DFT results

[rev-vdW-DF2] Hf2TiN3 (No. 71), (001)-oriented surface, film thickness 9.4 Å: work function φ = 3.7 eV
[RPBE] SnGe5 (No. 156), neutral v_Sn center, calculated in a cell of 24 atoms: density of electronic states g(E) within roughly 0.4 eV on either side of the Fermi level = 0.241 states/eV per atom
[PBEsol] T′-phase La2CuO4, (100)-oriented surface, film thickness 9.9 Å: work function φ = 4.3 eV
[r2SCAN] Si2GeC (No. 115) (remark: doubtful: it includes the strain energy of another functional's geometry): formation energy referenced to the F-43m phases of SiC and SiGe = 464.6 meV per atom
[vdW-DF-cx] Cu3Sn (No. 194) (remark: doubtful: it includes the strain energy of another functional's geometry): ΔH_f = 0.0 eV atom⁻¹ [experimental value: Cu3Sn (phase not stated): formation enthalpy = -8 kcal/mol (298 K)]
[PBEsol] ordered Hf0.5Ti0.5N (No. 123): density of electronic states g(E) within roughly 0.2 eV on either side of the Fermi level = 0.417 states/eV per atom, average v_F = 7.248 10⁵ m/s
[LDA] GeSb2Se4 (No. 160), Ti_Sb center (site 1 of 2), x_Ti = 25%: net spin magnetization integrated over the cell = 0.999 Bohr magnetons, maximum local spin moment = 0.857 Bohr magnetons
[PBE] Ga4As3Sb (R3m): unit-cell edge length a = 4.152 angstrom, c = 40.69 angstrom
[LDA] ordered GaTe0.25Se0.5S0.25 (No. 156), Si_Ga center (site 3 of 4), substitution level 1/16 (remark: doubtful): net spin magnetization integrated over the cell = 0.000 Bohr magnetons, maximum local spin moment = 0.000 Bohr magnetons
[PBEsol] CsAg3S2 (No. 12), (100)-oriented surface, film thickness 21.9 Å: valence band maximum below the vacuum level = 4.0 eV
[vdW-DF-cx] GaVC2 (No. 160), W_V center, substitution level 1/7: calculated widest DOS gap near the Fermi level E_F = 0.552 eV, calculated HOMO-LUMO energy gap ΔE_HL = 0.000 eV
[PBE] CsMn2P2 (I4/mmm), Te substituting for P, 1 in 10: density of electronic states g(E) within roughly 0.4 eV on either side of the Fermi level = 0.690 states/eV per atom, spin polarisation of the electronic states near the Fermi level = -55.25 %, net spin magnetization integrated over the cell = 18.05 Bohr magnetons, maximum local spin moment = 2.007 Bohr magnetons
[MACE-MPA-0 (machine-learned potential)] HfSnO4 (No. 11), neutral v_O center (next to 3 Sn), 24-atom supercell, elemental reference states: ΔE_f = 3.4 eV
[PBEsol] MnAs (No. 62), (100)-oriented surface, film thickness 8.1 Å: surface energy per unit area = 2.0 J m⁻²
[LDA] ordered Sc0.5Ga0.5N (No. 166), (11-20)-oriented surface, film thickness 7.8 Å: calculated E_g^dir = 0.757 eV
[vdW-DF-C09] RuCo4 (No. 12), (001)-oriented surface, film thickness 15.8 Å: total magnetic moment per atom = 1.0 μB per atom